1. Sc2AlInN4 [Cm, No. 8]: GGA-PBE (remark: doubtful: it includes the strain energy of another functional's geometry) energy of mixing from ScInN2 and ScAlN2 in the C2/m structure 31.70 meV/atom